Calculated properties

| Crystal | Space group | System | Theory | Remark | Result |
|---|---|---|---|---|---|
| platinum bismuth antimonide Pt2BiSb | P-6m2 | (11-20) surface, slab: large | r²SCAN | - | adsorption energy of NH3 calculated with the r²SCAN functional -0.44 eV |
| lithium erbium telluride LiErTe2 | P-421m | (001) surface | r²SCAN | - | adsorption energy of NH3 calculated with the r²SCAN functional -1.38 eV |
| Ta5Mo4Mn | C2/m | (510) surface, slab: large | r²SCAN | - | adsorption energy of NH3 calculated with the r²SCAN functional -1.06 eV; E_ads(H2O) − E_ads(NH3) (r2SCAN) 0.341 eV |
| Zr2CN(10-14) surface | R-3m | slab: large | r²SCAN | - | adsorption energy of NH3 calculated with the r²SCAN functional -0.76 eV |
| W3B2 | P4/mbm | - | r²SCAN | −1.62 eV on another face | adsorption energy of NH3 calculated with the r²SCAN functional -1.26 eV |
| ferroelectric LiTaO3 | R3c | (11-20) surface | r²SCAN | - | adsorption energy of NH3 calculated with the r²SCAN functional -1.49 eV |
| tungsten beryllium boride W2BeB | Amm2 | - | r²SCAN | −1.34 eV on another face | adsorption energy of NH3 calculated with the r²SCAN functional -1.09 eV |
| ordered Ga0.25Al0.75As(102) surface | I-42m | - | r²SCAN | - | adsorption energy of NH3 calculated with the r²SCAN functional -1.65 eV |
| indium gallium telluride InGaTe3 | Cc | (010) surface | r²SCAN | - | adsorption energy of NH3 calculated with the r²SCAN functional -1.16 eV |
| Hf7N8 | P-1 | slab: large | r²SCAN | - | adsorption energy of NH3 calculated with the r²SCAN functional -0.98 eV |
| ordered Hf0.8Zr0.2C(001) surface | I4/m | - | r²SCAN | - | adsorption energy of NH3 calculated with the r²SCAN functional -0.88 eV |